1. NbWS3Se (space group P3m1): rev-vdW-DF2 a 3.280 Å, length of lattice vector c 12.37 Å, calculated density 6.513 g/cm3, average nearest-neighbor distance ⟨dNN⟩ 2.467 Å, minimum first-shell coordination distance d_min of Se 2.550 Å, maximum first-shell bond length around selenium 2.550 Å
2. Co4Al3Si (space group R3), +1.6% biaxial strain parallel to (0001): DFT-PBE a 6.609 Å, length of lattice vector c 7.704 Å, calculated density 5.894 g/cm3, average nearest-neighbor distance ⟨dNN⟩ 2.351 Å, minimum first-shell coordination distance d_min of Al 2.410 Å, maximum first-shell bond length around aluminum 2.886 Å
3. TaNb5N6 (space group P-62m), +1.6% biaxial strain parallel to (0001): DFT-PBEsol a 5.200 Å, length of lattice vector c 5.465 Å, calculated density 9.467 g/cm3, average nearest-neighbor distance ⟨dNN⟩ 2.198 Å, minimum first-shell coordination distance d_min of Ta 2.191 Å, maximum first-shell bond length around tantalum 2.191 Å
4. HfTi3O8 (space group P2/m), +1.2% biaxial strain parallel to (001): DFT-PBE a 4.748 Å, b 3.085 Å, length of lattice vector c 9.257 Å, calculated density 5.513 g/cm3, average nearest-neighbor distance ⟨dNN⟩ 1.994 Å, minimum first-shell coordination distance d_min of Ti 1.987 Å